DFT results

FeCo2Al4 (I4/mmm) by r²SCAN (remark: metallic, and in good metals electrons carry most of the heat) → B/G 1.30, longitudinal sound velocity 7.25 km s⁻¹, transverse wave speed cT 4.46 km s⁻¹, Debye sound velocity vD 4.93 km s⁻¹, Debye temperature TD 623 K, minimum lattice thermal conductivity κ_min 1.6 W m-1 K-1
Zr-Pt-In compound ZrPtIn (P-62c) by r²SCAN (remark: metallic, and in good metals electrons carry most of the heat) → B/G 2.13, longitudinal sound velocity 4.66 km s⁻¹, transverse wave speed cT 2.51 km s⁻¹, Debye sound velocity vD 2.80 km s⁻¹, Debye temperature TD 310 K, minimum lattice thermal conductivity κ_min 0.74 W m-1 K-1
Rb2TaSBr5 (I4mm) by r²SCAN+rVV10 → B/G 1.91, longitudinal sound velocity 2.54 km s⁻¹, transverse wave speed cT 1.41 km s⁻¹, Debye sound velocity vD 1.57 km s⁻¹, Debye temperature TD 149 K, minimum lattice thermal conductivity κ_min 0.30 W m-1 K-1
Co-Pt-Cu compound Co3Pt4Cu (P4/mmm) by r²SCAN (remark: metallic, and in good metals electrons carry most of the heat) → B/G 2.46, longitudinal sound velocity 4.68 km s⁻¹, transverse wave speed cT 2.40 km s⁻¹, Debye sound velocity vD 2.69 km s⁻¹, Debye temperature TD 338 K, minimum lattice thermal conductivity κ_min 0.94 W m-1 K-1
Mg2ZrRh (P4mm) by r²SCAN (remark: metallic, and in good metals electrons carry most of the heat) → B/G 2.27, longitudinal sound velocity 4.58 km s⁻¹, transverse wave speed cT 2.41 km s⁻¹, Debye sound velocity vD 2.70 km s⁻¹, Debye temperature TD 298 K, minimum lattice thermal conductivity κ_min 0.72 W m-1 K-1
Pd6AuSn (P4/mmm) by r²SCAN (remark: metallic, and in good metals electrons carry most of the heat) → B/G 4.22, longitudinal sound velocity 4.24 km s⁻¹, transverse wave speed cT 1.80 km s⁻¹, Debye sound velocity vD 2.03 km s⁻¹, Debye temperature TD 241 K, minimum lattice thermal conductivity κ_min 0.69 W m-1 K-1
SrCuScSe3 (strontium copper scandium selenide) (Cmcm) by r²SCAN → B/G 2.06, longitudinal sound velocity 4.20 km s⁻¹, transverse wave speed cT 2.28 km s⁻¹, Debye sound velocity vD 2.55 km s⁻¹, Debye temperature TD 268 K, minimum lattice thermal conductivity κ_min 0.61 W m-1 K-1
Sr-Mg-Cu-Zn compound SrMgCuZn2 (Imm2) by r²SCAN (remark: metallic, and in good metals electrons carry most of the heat) → B/G 2.37, longitudinal sound velocity 4.00 km s⁻¹, transverse wave speed cT 2.08 km s⁻¹, Debye sound velocity vD 2.33 km s⁻¹, Debye temperature TD 251 K, minimum lattice thermal conductivity κ_min 0.60 W m-1 K-1